First-principles data

gas-phase dissociation V(O)Me3⁺ (rearranged) → VMe3⁺ (rearranged) + O
functional: ωB97M-V//ωB97X-D3(BJ)
remark: not checked against measurements; unsure, as CCSD(T) disagrees
E_diss at 0 K: 5.42 eV

initially bare Si0.5Ge0.5(100), with buckled dimers (p(2×2)), after adsorbing 4.9 HF per nm², reaction HF(g) → HF(surface, split or whole), 1.23 nm² slab cell
functional: rev-vdW-DF2//r2SCAN+rVV10
remark: r2SCAN+rVV10 missed its lab check on metals; a rebuilt layer, which a real surface needn't reach; one random arrangement of the alloy
avg. reaction energy, zero to current coverage: -2.06 eV
mean ΔE_rxn from 3.3 nm⁻² up to this coverage: -1.53 eV

Ta2N (P-3m1), randomly placed Si atoms on Ta sites, 3.0 per 100 lattice sites, or 5% of the Ta sites
functional: DFT (PBEsol)
remark: many defects may have changed form on relaxing
r.m.s. atomic displacement √⟨u²⟩ relative to the lattice sites: 0.12 Å
largest principal strain against the perfect crystal at equal volume (in any cell, uncertain by up to 2 points): 1.4 %

orthorhombic Pca2_1 HfO2 with Y and Si on 12.5% and 6.25% of the cation sites and compensating V_O on 3.12% of the O sites, cell and ions relaxed to zero stress, single Hf26Y4Si2O62 SQS cell, single-domain state, 1 along the long axis, 3 along P measured from the fluorite phase
functional: DFT-LDA
remark: not checked against measurements
elastic constant C11: 279 GPa
elastic constant C22: 360 GPa
elastic constant C33: 344 GPa
elastic constant C23: 111 GPa
elastic constant C13: 84 GPa
elastic constant C12: 104 GPa

wurtzite GaN (P63mc), B on Ga's site, in its lowest form at each charge
functional: DD-r2SCAN
remark: not checked against measurements
(+/0) donor level above the valence band: 0.30 eV
∂(ε(+1/0) − E_VBM)/∂P: -42 meV/GPa
d[EC − ε(+1/0)]/dP: 80 meV/GPa

bare Ru(0001) surface, ordered monolayer of the alcohol C18H38O (R-OH → RO* + ½ H2, R = octadecyl), coverage 4.54 molecules nm⁻², 2 per surface cell
functional: r2SCAN+rVV10 on rev-vdW-DF2 geometries
remark: this kind of calculation missed its lab check; such changes were mostly too negative
work function shift relative to the uncoated surface: -1.81 eV

RhSi (Pnma), Si on the Rh site (Si_{Rh})
functional: PBEsol + dilute-defect thermodynamics
remark: not checked against measurements
effective defect formation energy in the stoichiometric compound at low temperature: 2.93 eV

monoclinic HfO2 (P21/c), C incorporated on the O sublattice (C_{O}), energetically preferred configuration in each charge state
functional: DD-r2SCAN
remark: not checked against measurements
relaxation volume in charge state +1 with the Fermi level at the valence band maximum: 2.0 Å³
relaxation volume of the defect with charge +1, electron chemical potential at the CBM: 3.3 Å³

Hf0.5Zr0.5O2:Gd (6.25 cat%) in the monoclinic P21/c phase with compensating V_O on 1.56% of sites, zero pressure, one Hf15Zr15Gd2O63 SQS
functional: r2SCAN+rVV10
ECN of Gd: 6.8
average bond length lav of Gd: 2.294 Å
ECN of Hf: 6.6
average bond length lav of Hf: 2.124 Å
ECN of Zr: 6.6
average bond length lav of Zr: 2.138 Å

the gas-phase dissociative ionization e⁻ + ReO3(NH2) → ReO3⁺ + NH2 + 2 e⁻
functional: PBE0-D3(BJ)//ωB97X-D3(BJ)
remark: not checked against measurements
minimum energy thermochemically required for the reaction at 0 K: 14.61 eV

F-doped silicon oxide (SiOF) with 7 at.% F (amorphous Si36F8O68 model), one Ar atom
functional: transition-state theory on PBE0-D3(BJ) on r2SCAN+rVV10 geometries
remark: not checked against measurements; the glass is a bond-switching model; may hold only below about 10^5 Pa; uncertain by an order of magnitude or more; a real film may be far more permeable
log10 of the permeability coefficient in mol/(m·s·Pa) at infinite dilution and 25 °C, median over 5 simulation cells: -27.2

amorphous multicomponent oxide with In, Ga and Zn cations in a mole ratio of 5:1:3, O atom (bonded to 1 In, 1 Ga and 2 Zn; 3.79 Å from the defect) at interstitial H (charge -1; as a hydroxyl; nearest metals Ga at 2.4 Å, In at 2.4 Å, In at 2.7 Å, Ga at 2.9 Å and In at 2.9 Å)
functional: r2SCAN meta-GGA
remark: not checked against measurements; a learned potential made the glass; the structure isn't a minimum in HSE06; metals trap two of the electrons, and in HSE06 such forms are almost never as stable as charge +1; includes a lasting rearrangement of the glass; without the cell's charged background, about 0.2 eV higher per unit of positive charge; with the core hole its sign may differ
initial-state oxygen 1s core-electron binding energy minus its mean value in the film without defects: 0.31 eV
defect-induced initial-state shift in the O 1s binding energy of the same atom: 0.04 eV

HfO4Si (I41/amd), vacancy-vacancy pair (Vac_{O}–Vac_{Si}), charge -1, spin 1/2, about C1 symmetry, nucleus: O with 1 Si at 1.62 Å and 2 Hf at 2.25 to 2.27 Å, 2.22 Å from the atom with the most spin
functional: HSE06 hybrid DFT
remark: this charge is never the stable one
¹⁷O principal hyperfine coupling constant (smallest in magnitude): -64.8 MHz
oxygen-17 hyperfine interaction tensor eigenvalue with the middle absolute value: -65.0 MHz
¹⁷O principal hyperfine coupling constant (largest in magnitude): -106 MHz
core-polarization contribution to the ¹⁷O isotropic hyperfine coupling constant: 10.1 MHz

neutral Al atom interacting with a neutral Cu atom in vacuum, CM-frame energies, classical scattering off the repulsive wall of the lowest electronic state found
functional: scalar-relativistic r2SCAN
remark: not checked against measurements
elastic momentum-transfer cross section Qm at 100 eV: 2.83 Å²
elastic momentum-transfer cross section Qm at 300 eV: 1.72 Å²
elastic momentum-transfer cross section Qm at 1000 eV: 0.842 Å²
elastic momentum-transfer cross section Qm at 3000 eV: 0.388 Å²

the gas-phase dissociative ionization e⁻ + P(O)H2 → P(O)H + H⁺ + 2 e⁻
functional: r2SCAN-D4//ωB97X-D3(BJ)
remark: not checked against measurements
minimum energy thermochemically required for the reaction at 0 K: 15.94 eV

HNEt2 adsorbed on bare W(110), associative (non-dissociative) adsorption at 0.88 nm⁻²
functional: vdW-DF2
shortest N(adsorbate)-W(surface) bond length: 2.46 Å

wurtzite Al0.67Sc0.33N with Gd on 2.08% of the cation sites, stress-free, one quasi-random Al31Sc16GdN48 cell, single domain
functional: HSE06 hybrid DFT
remark: the same calculation in r2SCAN+rVV10 missed its lab check
piezoelectric strain constant d33: 23.4 pm/V
piezoelectric strain constant d31: -8.5 pm/V
piezoelectric strain constant d15: -2.4 pm/V
d33,f of a substrate-clamped film along the c axis: 12.42 pm/V

clean Cu(111) surface, Br atom (bonded to 3 Cu of the surface; one of 2 alike) of reacted SnBr4 (split into Br2Sn (on Cu) and 2 × Br (on Cu)), surface concentration Γ = 1.14 nm⁻²
functional: r2SCAN ΔSCF on r2SCAN+rVV10 geometries
remark: not checked against measurements; other products may be lower
Br 3d5/2 core-electron binding energy shift (ΔCEBE) relative to Br bound to Sn in an isolated SnBr4 molecule once the adsorbate-free substrate's work function is added: -2.69 eV
Br 3d5/2 BE shift, initial-state part (adsorbate-free surface WF added, reference: Br bonded to Sn in gas-phase SnBr4): -0.11 eV
final-state effect on the Br 3d5/2 core-electron binding energy shift from Br bonded to Sn in gaseous SnBr4, with energy scales aligned by adding the adsorbate-free surface's work function: -2.58 eV

slab model of the orthorhombic Pca21 Hf0.5Zr0.5O2 (110) surface (free-standing, 8 cation layers), polar axis along c, alternating Hf and Zr planes, 4 H2O adsorbed per 37 Å² surface cell on each side
functional: r2SCAN on r2SCAN+rVV10 geometries
remark: not checked against measurements; some molecules are loosely bound and turn easily; sensitive to the arrangement of H
magnitude of the vacuum potential step across the slab: 0.00 eV

a-TiO2 with an OH site density of 4.1 sites/nm², MoCl5 adsorbed on a full inhibitor layer of butanethiol (bound by BuSH + OH* → C4H9S* + H2O; 2.7 per nm²), in-plane cell area 1.46 nm²
functional: r2SCAN+rVV10
remark: one patch of a glass that a learned potential made
closest approach of the molecule's Cl to any surface Ti atom: 2.45 Å
nearest-neighbor distance from the molecule's Mo to inhibitor S: 2.43 Å
height of the precursor Mo atom above the topmost heavy atom of the undisturbed layer: -1.0 Å
total Bader charge of the adsorbed molecule: -0.33 e

O vacancy with one H inside, in amorphous GaZnO (cation ratio Ga:Zn = 1:2), averaged over sites
functional: r2SCAN meta-GGA
remark: a learned potential made the glass; not checked against measurements; the RPA puts such levels lower in energy; some of its traps are shallow in r2SCAN, and may ionise in a larger cell
(+/−) transition level below the conduction band: -0.61 eV
EC − ε(+1/-1) after any downhill hop in each charge state: -0.68 eV

low-density amorphous InGaZnO4 (5.24 g/cm³), O atom (bonded to 4 In at 2.14 to 2.31 Å), pristine structure from quench run 6
functional: r2SCAN with semicore states
remark: such values missed their lab check; a learned potential made the glass
nuclear quadrupole coupling constant C_Q of ¹⁷O: 3.08 MHz

gas-phase reaction LuEt3 → LuHEt2 + C2H4
functional: transition-state theory on PBE0-D3(BJ)
remark: not checked against measurements; the saddle lies below the separated products
log10 k_uni (s⁻¹) in the high-pressure limit at 200 °C: 3.6
log10 k_uni (s⁻¹) in the high-pressure limit at 300 °C: 5.2
log10 k_uni (s⁻¹) in the high-pressure limit at 400 °C: 6.4

bare NiSi(010), in the setting Pnma, whose b is the shortest axis, reaction HfCl4 → HfCl3* + Cl* at a full inhibitor layer of butanethiol (bound by BuSH → C4H9S* + H*; 4.4 per nm²), less one molecule per cell,, 1.13 nm² cell
functional: r2SCAN+rVV10
remark: other bonds change too; the reference layer relaxed to a lower form; the slab has a lower form
reacting Hf–Cl bond distance at the saddle point: 3.36 Å
reacting Hf–Si bond distance at the saddle point: 2.82 Å
reacting Cl–Si bond distance at the saddle point: 3.28 Å